First-principles data

formula & space group & case & functional & remark & result & observed \\
\hline
trigonal dibismuth triselenide & P31c, trigonal & biaxially strained by +2% in the (10$\bar{1}$0) plane & DFT (r2SCAN) & doubtful & hole conductivity effective mass (directional harmonic mean) 0.654 mₑ & unstrained Bi2Se3 (R-3m): hole mass = 0.125 m_e \\
rhombohedral ZnAlPSe & R3m, rhombohedral & - & optPBE-vdW & - & hole conductivity effective mass (directional harmonic mean) 0.315 mₑ; polycrystalline shear modulus in the Voigt-Reuss-Hill approximation 36.79 GPa; Hill-averaged Young's modulus 93.45 GPa; elastic constant C$_{11}$ 124.5 GPa; elastic constant C$_{12}$ 42.96 GPa & - \\
Cs2GeCl2At2 & I4/mmm & - & DFT (r2SCAN) & - & hole conductivity effective mass (directional harmonic mean) 0.541 mₑ; polycrystalline shear modulus in the Voigt-Reuss-Hill approximation 6.42 GPa; Hill-averaged Young's modulus 16.92 GPa; elastic constant C$_{11}$ 33.50 GPa; elastic constant C$_{12}$ 14.60 GPa & - \\
chalcopyrite copper thiogallate & - & +1.5% [100] uniaxial strain, lateral dimensions fixed & DFT (PBEsol) & - & hole conductivity effective mass (directional harmonic mean) 0.334 mₑ; σ (uniaxial, tension positive) 1.738 GPa & unstrained CuGaS2 (chalcopyrite, I-42d): hole mass = 0.69 m_e \\
monoclinic Ag$_2$ZnSiS$_2$Te$_2$ & Cm, monoclinic & - & DFT (r2SCAN) & - & hole conductivity effective mass (directional harmonic mean) 0.733 mₑ; energy relative to the Fmm2 ordering -22.14 meV/atom & - \\
CsInS2 & R-3m & on the lattice of CsScS2 & WC & - & hole conductivity effective mass (directional harmonic mean) 0.659 mₑ & - \\
trigonal Cd$_3$Zn$_3$Se$_5$Te & P3m1, trigonal & biaxially strained by +1.6% in the (0001) plane & WC & - & hole conductivity effective mass (directional harmonic mean) 0.243 mₑ & - \\
monoclinic C$_4$H$_{10}$N$_2$S$_4$ & P2$_1$/c, monoclinic & +1.5% [010]/[001] shear strain & r²SCAN+D4 & - & hole conductivity effective mass (directional harmonic mean) 1.336 mₑ & - \\
orthorhombic lithium cyanide & Pnma, orthorhombic & +2.4% [001]/[010] shear strain & TM & doubtful & hole conductivity effective mass (directional harmonic mean) 5.184 mₑ & - \\
CaSeO3 & P21/c & -1.5% biaxial strain in the (010) plane & DFT (r2SCAN) & - & hole conductivity effective mass (directional harmonic mean) 3.747 mₑ; E$_{strained}$ − E$_{unstrained}$ 3.162 meV/atom; half-trace of the in-plane stress tensor (compression negative) -2.090 GPa & - \\
tetragonal MgSn$_3$O$_4$ & I4mm, tetragonal & +1.2% [110]/[001] shear strain & r²SCAN+D3(BJ) & - & hole conductivity effective mass (directional harmonic mean) 0.931 mₑ; E$_{strained}$ − E$_{unstrained}$ 0.164 meV/atom; σ$_{shear}$ 0.204 GPa & - \\
triclinic C$_4$Br$_4$S$_3$ & P$\bar{1}$, triclinic & +1.5% equibiaxial strain in (010), other strain components zero & HSE06+D3 & doubtful & hole conductivity effective mass (directional harmonic mean) 3.722 mₑ & - \\
tetragonal ordered Hg$_{0.5}$Cd$_{0.5}$Te & P$\bar{4}$m2, tetragonal & - & DFT (r2SCAN) & doubtful: the gap is so narrow that the bands may be inverted & hole conductivity effective mass (directional harmonic mean) 0.067 mₑ & - \\
orthorhombic CH$_4$N$_2$O & P2$_1$2$_1$2, orthorhombic & at 1 gigapascals & DFT-LDA & - & hole conductivity effective mass (directional harmonic mean) 2.579 mₑ & - \\
monoclinic Sc$_2$Sn$_2$O$_7$ & C2/m, monoclinic & - & DFT (r2SCAN) & doubtful & hole conductivity effective mass (directional harmonic mean) 2.383 mₑ & - \\
fcc Ar & Fm-3m & - & rVV10 & doubtful & hole conductivity effective mass (directional harmonic mean) 2.306 mₑ & - \\